Simulation summary

Crystal, Case, Theory, Remark, Adsorption energy before reaction (negative if bound) [eV], Reaction energy (from the separated reactants to the product) [eV]
(100) silicon with a 2×1 dimer reconstruction and every dimer atom singly F-terminated, "etch step (*Si)2(*SiF)SnF + HF(g) → (*Si)2SnF2 + *SiHF (HF breaking the Sn-Si dimer bond; Sn in place of the reacting Si atom), lateral cell size: 1.18 nm²", HSE06-D3(BJ)//r2SCAN+rVV10, not checked against measurements, -0.27, -0.39